Calculated properties

Crystal & Space group & Theory & Effective mass of electrons [m_0] \\
\hline
CoVO$_3$ & No. 2 & r2SCAN+U & 9.40 \\
Rb3U2PuTe6 & C2/m & r2SCAN+rVV10 & 2.10 \\